Calculated properties

* Be6SiO8 [Cmc2_1, No. 36]: DFT (r2SCAN) lattice thermal conductivity along the most conductive direction at 300 K (BTE, r2SCAN) 124.29 W/m-K
* V3Tl2O7 [Cm, No. 8]: r²SCAN+U (remark: the magnetic order is undecided) net spin moment 0.0 Bohr magnetons per atom